DFT results

Formula	Space group	Theory	Remark	Mixing energy relative to Ag$_{3}$TeSe$_{3}$Br and Au$_{3}$TeSe$_{3}$Br in the R3m structure [meV per atom]
AgAu$_{2}$TeSe$_{3}$Br	Cm, monoclinic	SCAN	doubtful: it includes the strain energy of another functional's geometry	-9.201